{"compound": "Ga(NMe2)3 adsorbed on bare amorphous InGaZnO4", "system": "non-dissociative adsorption, θ = 0.86 nm⁻²", "method": "r2SCAN+rVV10", "remark": "the gap nearly closes, so it's sensitive to the cell and method; one small patch, and a learned potential made the glass; a bond of the surface opens", "adsorbate net charge from Bader analysis [e]": 0.23, "change in vacuum level on adsorption [eV]": -0.61}